Simulation summary

Compound & Space group & Functional & Remark & Mixing enthalpy with respect to C2/m YScAg4 and C2/m YScHg4 [meV atom⁻¹] \\
\hline
Y2Sc2Ag7Hg & P1 & GAM & doubtful: it includes the strain energy of another functional's geometry & -7.977 \\